Calculated properties

compound	system	method	remark	result
amorphous InGaZnO4 (cooled at 3 K/ps)	Ga atom (bonded to 4 O at 1.81 to 1.88 Å), defect-free, quenched sample 1	r²SCAN	such values missed their lab check; a learned potential made the glass	quadrupole coupling C_Q of ⁷¹Ga -12.6 MHz; field-gradient asymmetry η 0.30
amorphous Ga<sub>2</sub>O<sub>3</sub>	Ga atom (bonded to 4 O; 2.76 Å from the defect) at an O vacancy holding one H (charge -1; as H on metal; the missing O was bonded to 3 Ga; nearest metals Ga at 1.7 Å, Ga at 1.9 Å, Ga at 2.3 Å, Ga at 3.4 Å and Ga at 3.6 Å)	r²SCAN	such values missed their lab check; a learned potential made the glass; metals trap two of the electrons, and in HSE06 such forms are almost never as stable as charge +1	quadrupole coupling C_Q of ⁷¹Ga 20.5 MHz; field-gradient asymmetry η 0.54
amorphous In-Ga-Zn-O (In:Ga:Zn = 2:2:1)	Ga atom (bonded to 5 O; 3.75 Å from the defect) at interstitial H (charge -1; as a hydroxyl; nearest metals In at 2.5 Å, Zn at 2.5 Å, In at 2.9 Å, Zn at 3.0 Å and In at 3.2 Å)	LAK on r2SCAN geometries	such values missed their lab check; a learned potential made the glass; metals trap two of the electrons, and in HSE06 such forms are almost never as stable as charge +1; includes a lasting rearrangement of the glass	quadrupole coupling C_Q of ⁷¹Ga 12.5 MHz